Formula; Case; Method; Result
an isolated pair of neutral P and Ag atoms; lowest electronic state found; scalar-relativistic r2SCAN; "energy of the highest occupied orbital at an internuclear distance of 0.25 Å -7.50 eV; energy of the highest occupied orbital at an internuclear distance of 0.3 Å -7.47 eV; energy of the highest occupied orbital at an internuclear distance of 0.35 Å -7.72 eV; energy of the highest occupied orbital at an internuclear distance of 0.4 Å -7.32 eV; energy of the highest occupied orbital at an internuclear distance of 0.45 Å -6.76 eV; energy of the highest occupied orbital at an internuclear distance of 0.5 Å -6.40 eV"
isolated neutral Be–C atom pair; lowest-energy electronic state found; scalar-relativistic r2SCAN; "energy of the highest occupied orbital at an internuclear distance of 0.6 Å -9.63 eV; energy of the highest occupied orbital at an internuclear distance of 0.7 Å -8.56 eV; energy of the highest occupied orbital at an internuclear distance of 0.8 Å -7.49 eV; energy of the highest occupied orbital at an internuclear distance of 0.9 Å -6.65 eV; energy of the highest occupied orbital at an internuclear distance of 1 Å -6.08 eV; energy of the highest occupied orbital at an internuclear distance of 1.1 Å -5.02 eV"
isolated neutral Ga–In atom pair; lowest-energy electronic state found; scalar-relativistic r2SCAN; "energy of the highest occupied orbital at an internuclear distance of 2.2 Å -4.51 eV; energy of the highest occupied orbital at an internuclear distance of 2.4 Å -4.29 eV"
isolated neutral H–La atom pair; lowest-energy electronic state found; scalar-relativistic r2SCAN; "energy of the highest occupied orbital at an internuclear distance of 0.05 Å -3.12 eV; energy of the highest occupied orbital at an internuclear distance of 0.07 Å -3.10 eV; energy of the highest occupied orbital at an internuclear distance of 0.1 Å -2.86 eV; energy of the highest occupied orbital at an internuclear distance of 0.125 Å -3.11 eV; energy of the highest occupied orbital at an internuclear distance of 0.15 Å -3.37 eV; energy of the highest occupied orbital at an internuclear distance of 0.2 Å -3.36 eV"